Calculations on an O atom (bonded to 3 In; 2.26 Å from the defect) at an O vacancy (charge +2; the missing O was bonded to 3 In and 1 Zn; nearest metals In at 2.4 Å, In at 2.4 Å, In at 2.5 Å, Zn at 2.5 Å and Zn at 3.2 Å) in amorphous mixed oxide of indium, gallium and zinc in the atomic proportions 4:1:1 with LAK on r2SCAN geometries (remark: such values missed their lab check; a learned potential made the glass) yield a C_Q (e²qQ/h) of ¹⁷O of 4.08 MHz. Calculations on the reaction N-H* + Ru(cymene)(chd) → N-Ru(cymene)(chd·H)* (Ru(cymene)(chd) = (1,3-cyclohexadiene)(p-cymene)ruthenium) on AlN(0001) with θ(NH2) = 0.75 and θ(NH3) = 0.25 per top-layer Al atom (surface cell area 1.00 nm²) with rev-vdW-DF2//r2SCAN+rVV10 (remark: r2SCAN+rVV10 missed its lab check on barriers; a higher saddle may lie on the way; a lower path may exist; crowded by its periodic images; the polar slab has an unscreened field) yield an activation energy from the adsorbed state of 2.30 eV and an energy of the transition state with respect to the separated reactants of 1.52 eV.